crystal, system, method, remark, result
amorphous 3:2:1 indium-gallium-zinc oxide, "O atom (bonded to 3 In and 1 Zn; 2.55 Å from the defect) at an O vacancy holding two H (charge 0; as two H on metals; the missing O was bonded to 2 In and 1 Ga; nearest metals Ga at 2.0 Å, In at 2.0 Å, In at 2.2 Å, Ga at 3.2 Å and Ga at 3.4 Å)", r2SCAN meta-GGA, not checked against measurements; a learned potential made the glass; with the core hole its sign may differ, initial-state contribution to the O 1s binding energy shift from the average over O atoms in the defect-free film -0.26 eV; change in the atom's initial-state O 1s binding energy on introducing the defect 0.00 eV
a-In-Ga-O (cation ratio In:Ga = 1:2), "O atom (bonded to 2 In and 1 Ga; 2.89 Å from the defect) at an O vacancy holding one H (charge +1; as H on metal; the missing O was bonded to 1 In and 2 Ga; nearest metals Ga at 1.9 Å, In at 2.2 Å, Ga at 2.3 Å, Ga at 3.1 Å and Ga at 3.7 Å)", r2SCAN meta-GGA, "not checked against measurements; a learned potential made the glass; without the cell's charged background, about 0.2 eV higher per unit of positive charge; with the core hole its sign may differ", initial-state contribution to the O 1s binding energy shift from the average over O atoms in the defect-free film 0.61 eV; change in the atom's initial-state O 1s binding energy on introducing the defect -0.06 eV
Ga2O3 in the amorphous phase, "O atom (bonded to 3 Ga; 2.55 Å from the defect) (the lower in shift of 2 such) at an O vacancy holding one H (charge +1; as H on metal; the missing O was bonded to 3 Ga; nearest metals Ga at 1.9 Å, Ga at 2.1 Å, Ga at 2.1 Å, Ga at 3.0 Å and Ga at 3.2 Å)", r2SCAN meta-GGA, "not checked against measurements; a learned potential made the glass; without the cell's charged background, about 0.2 eV higher per unit of positive charge; with the core hole its sign may differ", initial-state contribution to the O 1s binding energy shift from the average over O atoms in the defect-free film -0.40 eV; change in the atom's initial-state O 1s binding energy on introducing the defect 0.32 eV
a-In-Ga-O (cation ratio In:Ga = 1:1), "O atom (bonded to 2 In and 2 Ga; 2.52 Å from the defect) at an O vacancy holding two H (charge +2; as one H on metal and a hydroxyl; the missing O was bonded to 3 In and 1 Ga; nearest metals In at 2.0 Å, In at 2.2 Å, Ga at 2.4 Å, In at 2.8 Å and In at 3.8 Å)", r2SCAN meta-GGA, "not checked against measurements; a learned potential made the glass; without the cell's charged background, about 0.2 eV higher per unit of positive charge; with the core hole its sign may differ", initial-state contribution to the O 1s binding energy shift from the average over O atoms in the defect-free film 0.65 eV; change in the atom's initial-state O 1s binding energy on introducing the defect 0.34 eV
amorphous 4:1:1 indium-gallium-zinc oxide, "O atom (neighbours In at 2.02 Å (which has 5 O), In at 2.13 Å (5 O), In at 2.15 Å (5 O); 3.08 Å from the defect) at interstitial H (charge -1; as H on metal; nearest metals Zn at 1.8 Å, In at 1.8 Å, Zn at 3.2 Å, Ga at 3.4 Å and Ga at 3.7 Å)", r2SCAN meta-GGA, "not checked against measurements; a learned potential made the glass; usually not the lowest form at this charge; includes a lasting rearrangement of the glass; without the cell's charged background, about 0.2 eV higher per unit of positive charge; with the core hole its sign may differ", initial-state contribution to the O 1s binding energy shift from the average over O atoms in the defect-free film -0.52 eV; change in the atom's initial-state O 1s binding energy on introducing the defect 0.29 eV
amorphous 2:1:3 indium-gallium-zinc oxide, "O atom (bonded to 4 Zn; 3.29 Å from the defect) at interstitial H (charge -1; as a hydroxyl; nearest metals Zn at 2.3 Å, In at 2.5 Å, Zn at 2.6 Å, In at 2.8 Å and In at 2.8 Å)", r2SCAN meta-GGA, "not checked against measurements; a learned potential made the glass; it may ionize in a larger cell; metals trap two of the electrons, and in HSE06 such forms are almost never as stable as charge +1; without the cell's charged background, about 0.2 eV higher per unit of positive charge; with the core hole its sign may differ", initial-state contribution to the O 1s binding energy shift from the average over O atoms in the defect-free film 0.05 eV; change in the atom's initial-state O 1s binding energy on introducing the defect 0.26 eV
amorphous InGaZnO4 of low density (4.75 g/cm³), "O atom (bonded to 2 In and 1 Ga; 3.85 Å from the defect) at an O vacancy with one H 4.1 Å away (charge +1; as H on metal; the missing O was bonded to 2 Ga and 1 Zn; the metals nearest to the vacant site are Zn at 2.0 Å, Ga at 2.5 Å, Ga at 3.3 Å, In at 3.6 Å and In at 3.7 Å)", r2SCAN meta-GGA, "not checked against measurements; a learned potential made the glass; includes a lasting rearrangement of the glass; without the cell's charged background, about 0.2 eV higher per unit of positive charge; with the core hole its sign may differ", initial-state contribution to the O 1s binding energy shift from the average over O atoms in the defect-free film -0.39 eV; change in the atom's initial-state O 1s binding energy on introducing the defect 0.06 eV
amorphous 2:3:1 indium-gallium-zinc oxide, "O atom (bonded to 3 In and 1 Ga; 4.00 Å from the defect) at interstitial H (charge -1; as a hydroxyl; nearest metals Ga at 2.6 Å, Ga at 2.6 Å, Ga at 2.8 Å, Ga at 3.4 Å and Zn at 3.4 Å)", r2SCAN meta-GGA, "not checked against measurements; a learned potential made the glass; it may ionize in a larger cell; metals trap two of the electrons, and in HSE06 such forms are almost never as stable as charge +1; without the cell's charged background, about 0.2 eV higher per unit of positive charge; with the core hole its sign may differ", initial-state contribution to the O 1s binding energy shift from the average over O atoms in the defect-free film 0.65 eV; change in the atom's initial-state O 1s binding energy on introducing the defect 0.04 eV
a-In-Zn-O (cation ratio In:Zn = 1:2), "O atom (bonded to 3 In and 1 Zn; to 3 In without the defect; 2.83 Å from the defect) at an O vacancy holding one H (charge -1; as H on metal; the missing O was bonded to 2 In and 2 Zn; nearest metals Zn at 1.9 Å, In at 1.9 Å, Zn at 2.4 Å, In at 2.6 Å and Zn at 3.0 Å)", r2SCAN meta-GGA, "not checked against measurements; a learned potential made the glass; it may ionize in a larger cell; metals trap two of the electrons, and in HSE06 such forms are almost never as stable as charge +1; without the cell's charged background, about 0.2 eV higher per unit of positive charge; with the core hole its sign may differ", initial-state contribution to the O 1s binding energy shift from the average over O atoms in the defect-free film -0.25 eV; change in the atom's initial-state O 1s binding energy on introducing the defect -0.10 eV
amorphous Ga-Zn oxide (Ga:Zn = 1:1), "O atom (bonded to 1 Ga and 2 Zn; 2.98 Å from the defect) at an O vacancy with one H 2.2 Å away (charge -1; as H on metal; the missing O was bonded to 1 Ga and 3 Zn; the metals nearest to the vacant site are Zn at 1.5 Å, Zn at 1.9 Å, Zn at 2.1 Å, Ga at 2.3 Å and Ga at 3.4 Å)", r2SCAN meta-GGA, "not checked against measurements; a learned potential made the glass; the structure isn't a minimum in HSE06; metals trap two of the electrons; without the cell's charged background, about 0.2 eV higher per unit of positive charge; with the core hole its sign may differ", initial-state contribution to the O 1s binding energy shift from the average over O atoms in the defect-free film -0.50 eV; change in the atom's initial-state O 1s binding energy on introducing the defect -0.55 eV
amorphous Ga-Zn oxide (Ga:Zn = 1:5), "O atom (bonded to 1 Ga and 2 Zn; 3.63 Å from the defect) at interstitial H (charge -1; as a hydroxyl; nearest metals Zn at 2.3 Å, Zn at 2.3 Å, Ga at 2.4 Å, Zn at 2.4 Å and Zn at 2.6 Å)", r2SCAN meta-GGA, "not checked against measurements; a learned potential made the glass; it may ionize in a larger cell; metals trap two of the electrons, and in HSE06 such forms are almost never as stable as charge +1; without the cell's charged background, about 0.2 eV higher per unit of positive charge; with the core hole its sign may differ", initial-state contribution to the O 1s binding energy shift from the average over O atoms in the defect-free film -0.34 eV; change in the atom's initial-state O 1s binding energy on introducing the defect 0.03 eV
a-Ga-Zn-O (cation ratio Ga:Zn = 5:1), "O atom (bonded to 3 Ga and 1 Zn; to 2 Ga and 1 Zn without the defect; 2.44 Å from the defect) at interstitial H (charge -1; as H on metal; nearest metals Ga at 1.6 Å, Ga at 2.3 Å, Ga at 2.6 Å, Ga at 3.0 Å and Ga at 3.2 Å)", r2SCAN meta-GGA, "not checked against measurements; a learned potential made the glass; usually not the lowest form at this charge; without the cell's charged background, about 0.2 eV higher per unit of positive charge; with the core hole its sign may differ", initial-state contribution to the O 1s binding energy shift from the average over O atoms in the defect-free film -0.22 eV; change in the atom's initial-state O 1s binding energy on introducing the defect -0.36 eV
a-In-Ga-O (cation ratio In:Ga = 1:5), "O atom (bonded to 1 In and 2 Ga; 3.97 Å from the defect) at interstitial H (charge -1; as a hydroxyl; nearest metals Ga at 2.6 Å, Ga at 2.7 Å, Ga at 2.8 Å, Ga at 2.9 Å and Ga at 3.0 Å)", r2SCAN meta-GGA, "not checked against measurements; a learned potential made the glass; metals trap two of the electrons, and in HSE06 such forms are almost never as stable as charge +1; includes a lasting rearrangement of the glass; without the cell's charged background, about 0.2 eV higher per unit of positive charge; with the core hole its sign may differ", initial-state contribution to the O 1s binding energy shift from the average over O atoms in the defect-free film -0.03 eV; change in the atom's initial-state O 1s binding energy on introducing the defect 0.01 eV
a-In-Ga-O (cation ratio In:Ga = 2:1), "O atom (bonded to 3 In; to 4 In without the defect; 3.14 Å from the defect) at an O vacancy (charge 0; the missing O was bonded to 2 In and 1 Ga; nearest metals In at 1.7 Å, In at 1.9 Å, Ga at 2.0 Å, In at 3.6 Å and In at 3.8 Å)", r2SCAN meta-GGA, not checked against measurements; a learned potential made the glass; with the core hole its sign may differ, initial-state contribution to the O 1s binding energy shift from the average over O atoms in the defect-free film -0.38 eV; change in the atom's initial-state O 1s binding energy on introducing the defect -0.24 eV
a-Ga-Zn-O (cation ratio Ga:Zn = 1:2), "O atom (bonded to 3 Ga; 3.09 Å from the defect) at interstitial H (charge -1; as H on metal; nearest metals Zn at 1.6 Å, Zn at 1.7 Å, Ga at 2.7 Å, Zn at 3.0 Å and Ga at 3.5 Å)", r2SCAN meta-GGA, "not checked against measurements; a learned potential made the glass; usually not the lowest form at this charge; includes a lasting rearrangement of the glass; without the cell's charged background, about 0.2 eV higher per unit of positive charge; with the core hole its sign may differ", initial-state contribution to the O 1s binding energy shift from the average over O atoms in the defect-free film 0.66 eV; change in the atom's initial-state O 1s binding energy on introducing the defect -0.21 eV
amorphous In-Zn oxide (In:Zn = 1:3), "O atom (bonded to 3 In and 1 Zn; 3.70 Å from the defect) at an O vacancy (charge 0; the missing O was bonded to 2 In and 2 Zn; nearest metals In at 1.5 Å, In at 2.0 Å, Zn at 2.5 Å, Zn at 2.9 Å and Zn at 3.0 Å)", r2SCAN meta-GGA, not checked against measurements; a learned potential made the glass; includes a lasting rearrangement of the glass; with the core hole its sign may differ, initial-state contribution to the O 1s binding energy shift from the average over O atoms in the defect-free film -0.13 eV; change in the atom's initial-state O 1s binding energy on introducing the defect -0.06 eV
a-Ga-Zn-O (cation ratio Ga:Zn = 2:1), "O atom (bonded to 2 Ga and 1 Zn; 3.50 Å from the defect) at interstitial H (charge -1; as a hydroxyl; nearest metals Zn at 2.3 Å, Ga at 2.4 Å, Ga at 2.5 Å, Zn at 2.6 Å and Ga at 3.3 Å)", r2SCAN meta-GGA, "not checked against measurements; a learned potential made the glass; it may ionize in a larger cell; metals trap two of the electrons; without the cell's charged background, about 0.2 eV higher per unit of positive charge; with the core hole its sign may differ", initial-state contribution to the O 1s binding energy shift from the average over O atoms in the defect-free film -0.12 eV; change in the atom's initial-state O 1s binding energy on introducing the defect 0.11 eV
a-In-Zn-O (cation ratio In:Zn = 2:1), "O atom (bonded to 2 In and 1 Zn; 3.34 Å from the defect) at an O vacancy holding one H (charge +1; as H on metal; the missing O was bonded to 3 In and 1 Zn; nearest metals In at 2.1 Å, In at 2.2 Å, In at 2.5 Å, Zn at 2.7 Å and In at 3.6 Å)", r2SCAN meta-GGA, "not checked against measurements; a learned potential made the glass; includes a lasting rearrangement of the glass; without the cell's charged background, about 0.2 eV higher per unit of positive charge; with the core hole its sign may differ", initial-state contribution to the O 1s binding energy shift from the average over O atoms in the defect-free film -0.15 eV; change in the atom's initial-state O 1s binding energy on introducing the defect 0.14 eV
amorphous 1:2:1 indium-gallium-zinc oxide, "O atom (bonded to 1 In and 2 Ga; to 3 Ga without the defect; 1.77 Å from the defect) at an O vacancy (charge +2; the missing O was bonded to 1 In, 2 Ga and 1 Zn; nearest metals In at 2.2 Å, Ga at 2.3 Å, Ga at 2.3 Å, Zn at 2.4 Å and Ga at 3.2 Å)", r2SCAN meta-GGA, "not checked against measurements; a learned potential made the glass; includes a lasting rearrangement of the glass; without the cell's charged background, about 0.2 eV higher per unit of positive charge; with the core hole its sign may differ", initial-state contribution to the O 1s binding energy shift from the average over O atoms in the defect-free film 0.75 eV; change in the atom's initial-state O 1s binding energy on introducing the defect 0.69 eV
a-In-Zn-O (cation ratio In:Zn = 5:1), "O atom (neighbours In at 2.14 Å (which has 6 O), In at 2.15 Å (7 O), In at 2.19 Å (6 O), In at 2.26 Å (5 O)), defect-free quenched configuration #6", r2SCAN meta-GGA, not checked against measurements; a learned potential made the glass, initial-state contribution to the O 1s binding energy shift from the average over O atoms in the defect-free film -0.03 eV
amorphous 1:3:6 indium-gallium-zinc oxide, "O atom (bonded to 1 Ga and 2 Zn; 3.14 Å from the defect) at an O vacancy holding one H (charge +1; as H on metal; the missing O was bonded to 1 Ga and 3 Zn; nearest metals Zn at 1.6 Å, Ga at 2.3 Å, Zn at 2.5 Å, Ga at 3.0 Å and Zn at 3.2 Å)", r2SCAN meta-GGA, "not checked against measurements; a learned potential made the glass; without the cell's charged background, about 0.2 eV higher per unit of positive charge; with the core hole its sign may differ", initial-state contribution to the O 1s binding energy shift from the average over O atoms in the defect-free film -0.09 eV; change in the atom's initial-state O 1s binding energy on introducing the defect -0.14 eV
amorphous In-Ga-Zn oxide (In:Ga:Zn = 5:1:3), "O atom (neighbours Ga at 1.84 Å (which has 4 O), Zn at 1.94 Å (4 O), In at 2.13 Å (5 O); 2.44 Å from the defect) at an O vacancy with one H 2.4 Å away (charge -1; as H on metal; the missing O was bonded to 2 In, 1 Ga and 1 Zn; the metals nearest to the vacant site are In at 1.5 Å, In at 1.8 Å, Zn at 2.6 Å, Ga at 2.9 Å and Zn at 3.7 Å)", r2SCAN meta-GGA, "not checked against measurements; a learned potential made the glass; it may ionize in a larger cell; metals trap two of the electrons, and in HSE06 such forms are almost never as stable as charge +1; without the cell's charged background, about 0.2 eV higher per unit of positive charge; with the core hole its sign may differ", initial-state contribution to the O 1s binding energy shift from the average over O atoms in the defect-free film -0.47 eV; change in the atom's initial-state O 1s binding energy on introducing the defect -0.89 eV
amorphous In-Ga-Zn oxide (In:Ga:Zn = 2:1:2), "O atom (bonded to 3 In; 2.63 Å from the defect) at interstitial H (charge -1; as H on metal; nearest metals Zn at 1.6 Å, In at 2.1 Å, In at 2.6 Å, In at 3.0 Å and In at 3.4 Å)", r2SCAN meta-GGA, "not checked against measurements; a learned potential made the glass; usually not the lowest form at this charge; without the cell's charged background, about 0.2 eV higher per unit of positive charge; with the core hole its sign may differ", initial-state contribution to the O 1s binding energy shift from the average over O atoms in the defect-free film 0.02 eV; change in the atom's initial-state O 1s binding energy on introducing the defect -0.01 eV
amorphous 1:4:1 indium-gallium-zinc oxide, "O atom (bonded to 1 In, 2 Ga and 1 Zn; 3.81 Å from the defect) at interstitial H (charge +1; as a hydroxyl; nearest metals Ga at 2.5 Å, Ga at 2.6 Å, Ga at 2.6 Å, Ga at 3.1 Å and Ga at 3.2 Å)", r2SCAN meta-GGA, "not checked against measurements; a learned potential made the glass; without the cell's charged background, about 0.2 eV higher per unit of positive charge; with the core hole its sign may differ", initial-state contribution to the O 1s binding energy shift from the average over O atoms in the defect-free film 0.66 eV; change in the atom's initial-state O 1s binding energy on introducing the defect 0.19 eV